Simulation summary

rev-vdW-DF2 run on RuCl(CO)3 on CsCl-type RuSi(110) terminated by both Ru and Si (remark: some starts fell apart, so it may be short-lived) finished: smallest bond length between Ru of the adsorbate and Si of the surface = 2.28 Å, shortest adsorbate-surface Ru-Ru bond length = 2.82 Å, smallest bond length between C of the adsorbate and Ru of the surface = 1.93 Å, smallest bond length between Cl of the adsorbate and Ru of the surface = 2.59 Å, longest intra-adsorbate Ru-C bond length = 2.29 Å, longest intra-adsorbate C-O bond length = 1.18 Å